Computed values

Compound & Symmetry & Case & Functional & E_vac − EF [eV] \\
\hline
Hf5Si3N (10-11) surface & P63/mcm, No. 193 & - & DFT-r2SCAN & 3.4 \\
La2NSe (103) surface & P4/nmm, No. 129 & - & DFT-r2SCAN & 2.4 \\
Sc8Co2Ru (51-1) surface & C2/m, No. 12 & spin-restricted & r2SCAN+rVV10 & 3.5 \\
MgPt4Ga (001) surface & I4/mmm, No. 139 & - & DFT-r2SCAN & 4.7 \\